Simulation summary

| Compound | Case | Theory | Remark | ²⁷Al Fermi contact coupling A_iso [MHz] | ²⁷Al anisotropic hyperfine constant b (A∥ = a + 2b) [MHz] |
|---|---|---|---|---|---|
| wurtzite aluminium nitride | Sn atom occupying an Al lattice site (Sn_Al), charge 0, spin 1/2, about Cs symmetry, nucleus: Al with 4 N at 1.88 to 1.91 Å, 3.0 Å from the atom with the most spin, mean of 2 alike | hybrid DFT (HSE06) | this charge is never the stable one; the isotropic part lacks core polarization | -10.3 | 1.23 |
| α-aluminum(III) oxide | F-Ca pair (F_O–Ca_Al), charge -1, spin 1/2, about C1 symmetry, nucleus: Al with 5 O at 1.83 to 2.03 Å, with the most spin | r2SCAN on HSE06 geometries | this charge is never the stable one; the isotropic part lacks core polarization | 747 | 29.8 |